AlGa2Ni3 (space group P1)
functional: r2SCAN
G-modulus: 77 GPa
Young's modulus: 200 GPa

Cu4TiS4 (space group R3m), P on S's site
functional: r²SCAN, against HSE06's band edges
trap depth of the deepest defect level, relative to the nearest band edge: 0.55 eV

CaCu4La (space group P6/mmm)
functional: r2SCAN
G-modulus: 18 GPa
Young's modulus: 49 GPa

C49 Ge2Hf, isolated P impurity
functional: r2SCAN
phosphorus heat of solution: -0.17 eV
solution energy of P referenced to its chemical potential at saturation: 1.33 eV
P-induced volume change per dopant atom: -1.3 Å^3
excess of the dissolution enthalpy at saturation over its element-referenced value: 1.49 eV

pyrite-type As2Pd, (100) surface plane
functional: RPBE
RPBE adsorption energy of H: 0.02 eV

FKNaO4SrTa (space group P2_1/c)
functional: r2SCAN
energy above the lowest-energy combination of other phases: 55 meV atom⁻¹

Na4PbMgIn2Se2S6 (space group P2/m)
functional: r2SCAN
cell volume per atom: 22 Å^3/atom

NbO(PO4) (space group P4/nmm)
functional: the study of doping limits (r²SCAN, against HSE06's band edges)
n-type pinning energy below the CBM: -0.78 eV